{"compound": "ordered In0.25Ga0.75Se", "system": "point defect V_{Ga}[0] (site 1 of 3) in a sheet, 32 atoms/cell", "method": "HISS", "remark": "doubtful", "total magnetization of the cell [Bohr magnetons]": 1}
{"compound": "Sn2TiO4", "space_group": "P42/mbc", "system": "Hf substituting for Sn, 1 in 8", "method": "HSE", "remark": "doubtful: a hybrid seldom loses a moment, so this one has probably kept a false state from its start", "total magnetization of the cell [Bohr magnetons]": 0.000, "maximum spin magnetic moment on a single atom [Bohr magnetons]": 0.443}
{"compound": "normal spinel Al2MgO4", "system": "point defect Hg_{Al}, substitution level 1/16", "method": "r²SCAN", "total magnetization of the cell [Bohr magnetons]": 1, "maximum spin magnetic moment on a single atom [Bohr magnetons]": 0.216}
{"compound": "cubic CuBC4N4", "space_group": "P-43m", "system": "point defect Ru_{Cu}, substitution level 1/4", "method": "r²SCAN+D3(BJ)", "total magnetization of the cell [Bohr magnetons]": 3, "maximum spin magnetic moment on a single atom [Bohr magnetons]": 1.819}
{"compound": "TaVO5", "space_group": "Pnma", "system": "Ru substituting for Ta, 1 in 4", "method": "TASK", "total magnetization of the cell [Bohr magnetons]": 3, "maximum spin magnetic moment on a single atom [Bohr magnetons]": 1.970}
{"compound": "monoclinic MoLa2O6", "space_group": "P2_1/c", "system": "point defect V_{O}[0] (site 3 of 3), 36 atoms/cell", "method": "GGA-PBEsol", "remark": "doubtful: two programs disagree under PBEsol", "total magnetization of the cell [Bohr magnetons]": 0.000, "maximum spin magnetic moment on a single atom [Bohr magnetons]": 0.370}
{"compound": "cubic Mg2Ge", "system": "point defect P_{Mg}, substitution level 1/16", "method": "GGA-PBEsol", "remark": "doubtful", "total magnetization of the cell [Bohr magnetons]": 0.331, "maximum spin magnetic moment on a single atom [Bohr magnetons]": 0.067}
{"compound": "monoclinic V2MgP2O10", "space_group": "C2/m", "system": "point defect Cr_{V}, substitution level 1/6", "method": "r²SCAN+rVV10", "total magnetization of the cell [Bohr magnetons]": 7, "maximum spin magnetic moment on a single atom [Bohr magnetons]": 1.656}
{"compound": "MgZrSi2O7", "space_group": "C2", "system": "neutral Cu interstitial, 33-atom cell", "method": "LDA+U", "total magnetization of the cell [Bohr magnetons]": 0.926, "maximum spin magnetic moment on a single atom [Bohr magnetons]": 0.587}
{"compound": "MgLaNO", "space_group": "Pmc21", "system": "Au substituting for Mg, 1 in 8", "method": "GGA-PBEsol", "remark": "doubtful", "total magnetization of the cell [Bohr magnetons]": 0.333, "maximum spin magnetic moment on a single atom [Bohr magnetons]": 0.086}
{"compound": "CaZn7O8", "space_group": "P3m1", "system": "Li substituting for Zn (site 1 of 3), 14.3% Li", "method": "r²SCAN", "remark": "doubtful", "total magnetization of the cell [Bohr magnetons]": 0.409, "maximum spin magnetic moment on a single atom [Bohr magnetons]": 0.053}
{"compound": "Ta3MoVSe10", "space_group": "R3m", "system": "neutral Mo-on-Se antisite (site 9 of 10), 45-atom cell", "method": "HSEsol", "total magnetization of the cell [Bohr magnetons]": 4.122, "maximum spin magnetic moment on a single atom [Bohr magnetons]": 1.319}
{"compound": "trigonal Ga6P2AsSb3", "space_group": "P3m1", "system": "point defect V_{Ga}[0] (next to 3 As and 1 Sb), 36 atoms/cell", "method": "r²SCAN50", "remark": "doubtful", "total magnetization of the cell [Bohr magnetons]": 1}
{"compound": "cubic AlLiRb2H6", "space_group": "Fm-3m", "system": "point defect Ba_{Rb}, substitution level 1/8", "method": "DFT-LDA", "remark": "doubtful", "total magnetization of the cell [Bohr magnetons]": 0.370, "maximum spin magnetic moment on a single atom [Bohr magnetons]": 0.017}
{"compound": "tetragonal Ni2PtRh5", "space_group": "I4/mmm", "system": "point defect V_{Ni}[0], 32 atoms/cell", "method": "HSE12", "remark": "doubtful: the run may have ended in a false, metastable or unconverged electronic or spin state", "total magnetization of the cell [Bohr magnetons]": 20.26, "maximum spin magnetic moment on a single atom [Bohr magnetons]": 1.474}
{"compound": "orthorhombic CdMgSSe", "space_group": "Pmc2_1", "system": "point defect As_{Se}, substitution level 1/8", "method": "GGA-PBEsol", "total magnetization of the cell [Bohr magnetons]": 1, "maximum spin magnetic moment on a single atom [Bohr magnetons]": 0.382}
{"compound": "RuGaF6", "space_group": "R-3", "system": "neutral F interstitial, 32-atom cell", "method": "r²SCAN", "total magnetization of the cell [Bohr magnetons]": 3, "maximum spin magnetic moment on a single atom [Bohr magnetons]": 0.733}
{"compound": "orthorhombic SnCa3F2", "space_group": "Cmcm", "system": "point defect Na_{Ca} (4-fold site), substitution level 1/12", "method": "r²SCAN", "total magnetization of the cell [Bohr magnetons]": 1, "maximum spin magnetic moment on a single atom [Bohr magnetons]": 0.173}
{"compound": "tetragonal MnYbSb2", "space_group": "P4/nmm", "system": "point defect Cd_{Sb} (8-fold site), substitution level 1/16", "method": "GGA-PBEsol", "remark": "doubtful; 4f moments left out", "total magnetization of the cell [Bohr magnetons]": 0.307, "maximum spin magnetic moment on a single atom [Bohr magnetons]": 3.333}
{"compound": "tetragonal spinel GeCu2O4", "system": "point defect Se_{O}, substitution level 1/16", "method": "PBEsol+U", "remark": "doubtful: the moment doesn't fit the electron count, so bands are partly filled on this k-mesh", "total magnetization of the cell [Bohr magnetons]": 1.026, "maximum spin magnetic moment on a single atom [Bohr magnetons]": 0.673}
{"compound": "In2PSb", "space_group": "P3m1", "system": "neutral In-on-P antisite (site 2 of 3), 36-atom cell", "method": "AM05", "remark": "doubtful: the moment doesn't fit the electron count, so bands are partly filled on this k-mesh", "total magnetization of the cell [Bohr magnetons]": 1.101, "maximum spin magnetic moment on a single atom [Bohr magnetons]": 0.243}
{"compound": "trigonal Co5Ba5O14", "space_group": "P-3m1", "system": "point defect S_{O} (site 1 of 3), substitution level 1/14", "method": "r²SCAN+rVV10", "total magnetization of the cell [Bohr magnetons]": 11, "maximum spin magnetic moment on a single atom [Bohr magnetons]": 2.903}
{"compound": "orthorhombic CrFCl2", "space_group": "Immm", "system": "point defect Se_{Cl}, substitution level 1/16", "method": "r²SCAN+rVV10", "total magnetization of the cell [Bohr magnetons]": 1, "maximum spin magnetic moment on a single atom [Bohr magnetons]": 2.523}
{"compound": "WSe2", "system": "point defect Sc_{W} in a sheet, 14.3% Sc substitution", "method": "r²SCAN", "remark": "doubtful: the moment doesn't fit the electron count, so bands are partly filled on this k-mesh", "total magnetization of the cell [Bohr magnetons]": 0.556, "maximum spin magnetic moment on a single atom [Bohr magnetons]": 0.064}
{"compound": "half-Heusler PtTiGe", "space_group": "F-43m", "system": "point defect Li_{Pt}, substitution level 1/8", "method": "r²SCAN", "total magnetization of the cell [Bohr magnetons]": 1, "maximum spin magnetic moment on a single atom [Bohr magnetons]": 0.135}
{"compound": "monoclinic FeRbSe2", "space_group": "C2/c", "system": "point defect P_{Se}, substitution level 1/16", "method": "r²SCAN", "total magnetization of the cell [Bohr magnetons]": 1, "maximum spin magnetic moment on a single atom [Bohr magnetons]": 3.429}
{"compound": "monoclinic YBa2B2O6Cl", "space_group": "P2_1/m", "system": "point defect V_{Ba}[0] (15-fold site), 48 atoms/cell", "method": "r²SCAN+D3(BJ)-ATM", "total magnetization of the cell [Bohr magnetons]": 0.000, "maximum spin magnetic moment on a single atom [Bohr magnetons]": 0.299}
{"compound": "rhombohedral MnLi2TeO6", "space_group": "R3", "system": "vanadium atom occupying a Te lattice site, substitution level 1/4", "method": "r²SCAN+rVV10", "total magnetization of the cell [Bohr magnetons]": 11, "maximum spin magnetic moment on a single atom [Bohr magnetons]": 2.597}
{"compound": "anatase TiO2", "system": "point defect H_{O}, 12.5% H substitution", "method": "GGA-PBEsol", "remark": "doubtful: the moment doesn't fit the electron count, so bands are partly filled on this k-mesh", "total magnetization of the cell [Bohr magnetons]": 0.552, "maximum spin magnetic moment on a single atom [Bohr magnetons]": 0.133}
{"compound": "monoclinic TiBa2O4", "space_group": "P2_1/c", "system": "point defect Lu_{Ti}, substitution level 1/4", "method": "r²SCAN", "total magnetization of the cell [Bohr magnetons]": 1, "maximum spin magnetic moment on a single atom [Bohr magnetons]": 0.542}
{"compound": "trigonal Al6In2P5As3", "space_group": "P3m1", "system": "point defect In_{P}[0] (site 5 of 5), 48 atoms/cell", "method": "DFT-LDA", "remark": "doubtful: the moment doesn't fit the electron count, so bands are partly filled on this k-mesh", "total magnetization of the cell [Bohr magnetons]": 1.731, "maximum spin magnetic moment on a single atom [Bohr magnetons]": 0.281}
{"compound": "Ba2CaFeO6", "space_group": "Fm-3m", "system": "neutral Ba vacancy, 30-atom cell", "method": "HSE", "total magnetization of the cell [Bohr magnetons]": 14, "maximum spin magnetic moment on a single atom [Bohr magnetons]": 2.670}